amorphous In-Zn oxide (In:Zn = 1:3), O atom (bonded to 4 Zn; 3.33 Å from the defect) at an O vacancy (charge 0; the missing O was bonded to 1 In and 3 Zn; nearest metals Zn at 1.4 Å, Zn at 1.8 Å, In at 2.0 Å, Zn at 2.5 Å and Zn at 3.1 Å) by r²SCAN (remark: not checked against measurements; a learned potential made the glass; the structure isn't a minimum in HSE06; with the core hole its sign may differ) → initial-state O 1s binding-energy shift (relative to its element's mean in the defect-free film) -0.06 eV, initial-state O 1s binding-energy shift (relative to the same atom without the defect) -0.20 eV